| Formula | Symmetry | Case | Theory | Remark | Result |
|---|---|---|---|---|---|
| polar orthorhombic (Pca21) Hf0.75Zr0.25O2 with Ti on 3.12% of the cation sites | - | stress-free, one quasi-random Hf23Zr8TiO64 cell, uniform polarization reversal through the tetragonal structure | DFT (PBEsol) | the same calculation in r2SCAN+rVV10 missed its lab check; real films switch at far lower fields | homogeneous-switching coercive field from the path's steepest slope, forward 15.0 MV/cm; intrinsic coercive field from the maximum slope of the switching path, backward 14.9 MV/cm |
| pristine GaN(10-10) | - | ordered monolayer of the sulfonic acid C18H38O3S (R-SO3H → RSO3* + H*, R = octadecyl, H* on a surface anion), 3.04 molecules per nm², 1 per cell | rev-vdW-DF2 | this kind of calculation missed its lab check; such changes were mostly too negative | WF shift vs. uncoated substrate (flat-band vacuum-level step) -0.44 eV |
| amorphous gallium zinc oxide with an atomic Ga:Zn ratio of 1:5 | - | O atom (neighbours Ga at 1.87 Å (which has 4 O), Zn at 1.96 Å (4 O), Zn at 2.02 Å (3 O), Zn at 2.26 Å (4 O); 2.62 Å from the defect) at an O vacancy (charge 0; the missing O was bonded to 1 Ga and 2 Zn; nearest metals Ga at 1.5 Å, Zn at 1.5 Å, Zn at 1.8 Å, Ga at 3.1 Å and Zn at 3.2 Å), 1 eV broadening, energy scale calibrated to ZnO's measured peak | r2SCAN with half a core hole | not checked against measurements; a learned potential made the glass | O K-edge XANES peak height (absolute cross section, peak 1 of 3) 1.11 Mb; peak absorption cross section at the oxygen K edge (2nd peak out of 3) 0.94 Mb; photoabsorption cross-section σ at the 3rd of 3 O K-edge peaks 0.65 Mb |
| the first transition state in the aqueous oxidation of the Si-Si bond of SiH2(OH)-SiH3 (a cluster model of silicon) by H2O2 with F⁻ | - | 3 further explicit waters, etchant at 1 mol/L, its parts already together, multistep oxidation; at this point: Si-O forms and H transfer | B3LYP-D4/C-PCM | the vibrations don't confirm a saddle | Si-Si bond distance (bond to the leaving group) 2.350 Å; magnitude of the imaginary frequency ν‡ 30 1/cm; length of the forming Si–O bond 2.461 Å; forming bond–leaving group bond angle 82 ° |
| the reaction H2O2* → 2 OH* on Rh(111) precovered with 3.0 CH2CHCH2 per nm² | - | 1.01 nm² cell | harmonic transition-state theory on optB88-vdW//rev-vdW-DF2 | the same calculation in rev-vdW-DF2 missed its lab check on clean surfaces' barriers; any barrier to entering the layer is left out | log10 of the reactive sticking probability at 300 °C, assuming no blocking by the layer 0.0 |
| tetragonal GeO2 | - | N_O center, net spin 0 μB at charge +5 and 1 μB at charge +4, in a metastable form at charge +5 | r2SCAN meta-GGA | it has rearranged away from the named sites; the same atoms are lower as another defect; an unsure charge correction; one charge would lose its carrier to a band | mass-weighted lattice relaxation ΔQ between the +5 and +4 charge states 2.61 amu^½ Å; maximum ionic displacement between the +5 and +4 charge states 0.27 Å |
| amorphous indium zinc oxide with an atomic In:Zn ratio of 2:1 | - | O atom (bonded to 2 In and 1 Zn; 1.67 Å from the defect) at interstitial H (charge -1; as a hydroxyl; nearest metals Zn at 2.5 Å, Zn at 2.6 Å, In at 2.7 Å, In at 2.8 Å and In at 2.9 Å) | r2SCAN meta-GGA | not checked against measurements; a learned potential made the glass; metals trap two of the electrons, and in HSE06 such forms are almost never as stable as charge +1; includes a lasting rearrangement of the glass; without the cell's charged background, about 0.2 eV higher per unit of positive charge; with the core hole its sign may differ | initial-state O 1s core-level shift (CLS) from the mean O binding energy in the defect-free film 0.13 eV; defect-induced initial-state shift in the O 1s binding energy of the same atom 0.35 eV |
| pyridine adsorbed on bare α-Al2O3(1-102) | - | coverage 0.82 per nm², intact | RPBE-D3//r2SCAN+rVV10 | - | E_slab+ads − E_slab − E_ads,free -1.60 eV |
| amorphous InGaZnO4 (cooled at 3 K/ps) | - | O atom (bonded to 1 In and 2 Ga; 2.81 Å from the defect) at an O vacancy holding two H (charge +2; as one H on metal and a hydroxyl; the missing O was bonded to 2 In and 2 Zn; nearest metals In at 2.1 Å, In at 2.1 Å, Zn at 2.2 Å, Zn at 2.5 Å and Ga at 3.4 Å) | r2SCAN meta-GGA | not checked against measurements; a learned potential made the glass; without the cell's charged background, about 0.2 eV higher per unit of positive charge; with the core hole its sign may differ | initial-state O 1s core-level shift (CLS) from the mean O binding energy in the defect-free film 0.68 eV; defect-induced initial-state shift in the O 1s binding energy of the same atom 0.22 eV |
| Al–As bond cleavage in Al(OH)2(H2O)-AsH2 (a cluster model of AlAs) by OH⁻ in aqueous solution | - | 3 further explicit waters, etchant at 1 mol/L, hydrolysis | ωB97M-V/SMD//B3LYP-D4 | this method missed its lab check; includes the metal's uptake of water; the metal may hold too few waters | reactant-complex free energy at 25 °C, referenced to the free reactants -63.6 kJ/mol; free energy of TS1 with respect to the isolated reactants, Al-As rupture, 25 °C -42.1 kJ/mol; free energy of intermediate INT relative to the separated reactants, cleaved bond and no new ligand other than water on the metal, 25 °C -57.7 kJ/mol; Gibbs free energy of the product complex relative to the separated reactants at 25 °C -133.1 kJ/mol |
| clean wz-ZnO(10-10) surface | - | ordered monolayer of the phosphonic acid C11H26NO3P (R-PO(OH)2 → RPO3H* + H*, R = 11-aminoundecyl, H* on a surface anion), 2.39 molecules per nm², 2 per cell | rev-vdW-DF2 | this kind of calculation missed its lab check; such changes were mostly too negative; protons moved, so the layer isn't quite the equation's product | WF shift vs. uncoated substrate (flat-band vacuum-level step) -0.10 eV |
| post-reaction complex for the gas-phase ligand metathesis Hf(CH3O)4 + GeH4 → HfH(CH3O)3 + GeH3OCH3 | - | singlet | ωB97M-V//ωB97X-D3(BJ) | not checked against measurements | enthalpy at 298 K with respect to the infinitely separated reactants 75.1 kJ/mol |
| amorphous indium zinc oxide with an atomic In:Zn ratio of 1:1 | - | O atom (bonded to 2 In and 2 Zn at 1.99 to 2.20 Å), defect-free, quenched sample 5 | r2SCAN with semicore states | such values missed their lab check; a learned potential made the glass | nuclear quadrupole coupling constant C_Q of ¹⁷O -3.28 MHz |
| pseudomorphic Si0.5Ge0.5 on Si(001) | - | Si vacancy (charge -1; spin moment 1 μB; 0.7 Å into the Si0.5Ge0.5 from the interface; nearest its centre are Si at 2.0 Å, Si at 2.0 Å and Ge at 2.0 Å) in a stack | PBEsol on HSE06 geometries | atoms' shifts narrowly missed their lab check; one small model of the interface | defect-induced ΔEB(Si 2p) (initial state, averaged over 4 atoms 3.8 Å from the defect center) -0.23 eV; defect-induced ΔEB(Si 2p) (initial state, averaged over 3 atoms 3.9 Å from the defect center) -0.34 eV; initial-state contribution to the defect-induced Ge 2p binding-energy shift of an atom 3.9 Å from the defect's center -0.33 eV; initial-state contribution to the defect-induced Si 2p binding-energy shift of an atom 4.5 Å from the defect's center -0.19 eV |
| SiO2(101) (α-cristobalite, 4.9 single silanols/nm²) | - | band of the rock of CH3 bonded to N (the 2nd highest in wavenumber of 4 such; one mode per cell) at the reacting site after the step Hf-O-H* + SiH(NMe2)3 → Hf-O-SiH(NMe2)2* + HNMe2 (earlier: HfCl4 binds at O-H and loses Cl as HCl, then H2O replaces the grafted group's Cl with OH, releasing HCl (three times)), 1.6 nm² cell | r2SCAN+rVV10 | such values missed their lab check in r2SCAN+rVV10; the product may have lower forms | harmonic vibrational wavenumber ν̃ 1269 1/cm |
| Ga7AlAs8 | F-43m | Gd on Ga's site, an ordered alloy, on the 24g site with 4 As neighbours at a mean 2.46 Å, in the growth that favours it most, with chemical potentials relative to the elements of -3.61 eV for Gd and -0.9 eV for Ga | r2SCAN with HSE06 band edges | the guest's 4f shell is frozen; not checked against measurements | E_form at the VBM (q = +2) 3.17 eV; E_form at the VBM (q = 0) 2.42 eV; defect formation energy with EF halfway between the VBM and CBM 2.42 eV |
| amorphous In-Zn oxide (In:Zn = 1:5) | - | H atom (of a hydroxyl; nearest O at 0.999 and 1.61 Å; its O has Zn at 1.99 Å (which has 4 O), Zn at 2.04 Å (4 O), Zn at 2.07 Å (5 O)) at interstitial H (charge +1; as a hydroxyl; nearest metals Zn at 2.3 Å, Zn at 2.4 Å, Zn at 2.6 Å, Zn at 2.7 Å and Zn at 2.8 Å) | LAK on r2SCAN geometries | such values missed their lab check, which had only other elements; a learned potential made the glass; includes a lasting rearrangement of the glass | nuclear quadrupole coupling constant C_Q of ²H 0.187 MHz; η (EFG) 0.04 |
| O-vacancy defect near the SiO2/Si(001) interface, structure 3 | - | 1.8 Å into the amorphous SiO2 from interface 1, at a site bonded to 2 Si, Fermi level at the VBM of Si, against O2 molecules | HISS | one site in one model; not checked against measurements | formation energy (q = 0) 5.44 eV |
| amorphous In-Ga-Zn oxide (In:Ga:Zn = 2:3:1) | - | O atom (bonded to 3 In and 1 Zn; to 4 In without the defect; 3.77 Å from the defect) at an O vacancy (charge +2; the missing O was bonded to 3 In and 1 Ga; nearest metals In at 2.4 Å, In at 2.4 Å, In at 2.5 Å, Ga at 2.6 Å and Ga at 2.6 Å) | HSE06 on r2SCAN geometries | such values missed their lab check; a learned potential made the glass; includes a lasting rearrangement of the glass | nuclear quadrupole coupling constant C_Q of ¹⁷O 3.53 MHz |
| gaseous CoCp(CO)(SMe2) | - | name: carbonyl(cyclopentadienyl)(dimethyl sulfide)cobalt | ωB97M-V without VV10//ωB97X-D3(BJ) | a ground state's spin is unsure | permanent dipole moment (PDM) 2.84 D |
| baddeleyite-type HfO2 | - | (In_Hf + N_O) complex, charge -1, spin 1/2, on the O site with 3 Hf at a mean 2.08 Å, about C1 symmetry, nucleus: O with 3 Hf at 2.04 to 2.14 Å, 2.81 Å from the atom with the most spin | HSE06 hybrid DFT | this charge is never the stable one | ¹⁷O principal hyperfine coupling constant (smallest in magnitude) -3.46 MHz; principal component of A(¹⁷O) with the second-largest magnitude -3.72 MHz; ¹⁷O HFC principal value Aii (greatest in magnitude) -18.8 MHz; core-polarization contribution to the ¹⁷O isotropic hyperfine coupling constant 4.05 MHz |
| SiO2 on GaN(1-100) | - | N vacancy (charge +3; 0.6 Å into the GaN from the interface; nearest its centre are O at 0.3 Å, Ga at 2.0 Å and Ga at 2.0 Å) in a stack | PBEsol on HSE06 geometries | atoms' shifts narrowly missed their lab check; one small model of the interface; includes a wider rearrangement of the stack; atoms move off their sites | defect-induced initial-state N 1s binding-energy shift for one atom 3.3 Å from the defect center (2nd highest value among 3 site types at that distance) 0.98 eV; initial-state N 1s binding-energy shift caused by the defect (mean over 2 atoms 3.3 Å from the defect's centre, the highest in value of 3 sorts there) 1.32 eV; initial-state contribution to the defect-induced Ga 2p binding-energy shift of an atom 3.7 Å from the defect's center 1.06 eV |
| ZrO2 | P2_1/c, #14 | baddeleyite structure, axes a < b < c, β = 99°, in tension along [001], other stresses relaxed | r2SCAN meta-GGA | - | lateral strain in the [010] direction at 1% elongation -0.4 %; lateral strain in the [010] direction at 2.5% elongation -1.1 %; lateral strain in the [010] direction at 3.8% elongation -1.5 %; lateral strain in the [010] direction at 5% elongation -1.8 %; lateral strain in the [010] direction at 6.2% elongation -2.2 %; lateral strain in the [010] direction at 7.5% elongation -2.6 % |
| amorphous In-Ga-Zn oxide (In:Ga:Zn = 1:4:1) | - | O atom (of a hydroxyl; neighbours Ga at 1.83 Å (which has 4 O), Zn at 2.01 Å (5 O); H at 1.008 Å; 1.01 Å from the defect) at interstitial H (charge +1; as a hydroxyl; nearest metals Ga at 2.3 Å, Ga at 2.4 Å, Zn at 2.5 Å, Zn at 2.6 Å and Ga at 3.1 Å) | HSE06 on r2SCAN geometries | such values missed their lab check; a learned potential made the glass | nuclear quadrupole coupling constant C_Q of ¹⁷O 5.60 MHz; η (EFG) 0.44 |